formula & symmetry & case & theory & theoretical maximum bandgap in the neighbourhood of the Fermi energy [eV] & theoretical ε(lowest unoccupied) − ε(highest occupied) [eV] \\
\hline
Ba2TiSnO6 & Amm2, no. 38 & Sr incorporated on the Ba sublattice (Sr_Ba), 1/6 substitution & DD-RSH-CAM & 5.117 & 5.117 \\